First-principles data

* CuAlSSe (space group Cc), P dopant on a S site, 1 in 10: WC (remark: doubtful: it includes the strain energy of another functional's geometry) substitution energy 1.84 eV
* Bi$_3$AsS$_6$ (space group Cmc2$_1$), Te dopant on a S site (next to 1 As and 3 Bi), 1 in 24: BLYP (remark: doubtful: it includes the strain energy of another functional's geometry) substitution energy 0.19 eV
* Nb$_3$GaC$_2$ (space group P6$_3$/mmc), Sc dopant on a Nb site (3-fold site), 1 in 24: r²SCAN substitution energy -0.45 eV
* MgZn$_7$S$_5$Se$_3$ (space group Cm), Te dopant on a S site (site 3 of 5), 1 in 10: GGA-PBEsol substitution energy 1.13 eV
* Nb$_2$RhCo$_2$ (space group P4/mbm), Ni dopant on a Rh site, 1 in 6: rev-vdW-DF2 (remark: doubtful: it includes the strain energy of another functional's geometry) substitution energy 0.72 eV
* Ti$_2$W$_7$ (space group P$\bar{3}$m1), vanadium dopant on a W site (next to 4 Ti and 10 W), 1 in 28: HSE (remark: doubtful: it includes the strain energy of another functional's geometry) substitution energy 0.19 eV
* Al$_4$C$_2$SSe (space group I$\bar{4}$), Cl dopant on a Se site, 1 in 8: r2SCAN+rVV10 substitution energy 0.82 eV
* HfZr$_2$Se$_3$Te$_3$ (space group P3m1), Bi dopant on a Te site (site 3 of 3), 1 in 12: r²SCAN (remark: doubtful: it includes the strain energy of another functional's geometry) substitution energy 1.71 eV
* Sc$_2$Rh$_4$Pt$_2$B (space group I4/mmm), Cl dopant on a B site, 1 in 4: r²SCAN substitution energy 4.76 eV
* zircon-type BiVO$_4$, Ga dopant on a vanadium site, 1 in 6: PET-OMAD-S (machine-learned potential) substitution energy 5.94 eV
* Sc$_2$ZrNi$_4$Si$_4$ (space group Immm), Pb dopant on a Si site (6-fold site), 1 in 16: r²SCAN substitution energy 2.68 eV
* V2WB6 (space group P6/mmm), Mo substituting for V, 1 in 6: r2SCAN-L (remark: doubtful: it includes the strain energy of another functional's geometry) substitution energy 1.55 eV
* chalcopyrite ZnSiP$_2$ (space group I$\bar{4}$2d), Ge dopant on a Si site, 1 in 8: LDA (remark: doubtful: it includes the strain energy of another functional's geometry) substitution energy 0.46 eV
* Ga$_2$Al$_3$N$_5$ (space group I$\bar{4}$m2), Sn dopant on an Al site (site 1 of 2), 1 in 15: PET-OMat-S (machine-learned potential) substitution energy 3.68 eV
* Ga$_4$PAs$_3$ (space group Pm), Te dopant on an As site (site 5 of 6), 1 in 12: LDA (remark: doubtful: it includes the strain energy of another functional's geometry) substitution energy 1.05 eV
* MoSi2-type Au$_2$Al, Ga dopant on an Al site, 1 in 16: SOGGA11 (remark: doubtful: it includes the strain energy of another functional's geometry) substitution energy 0.87 eV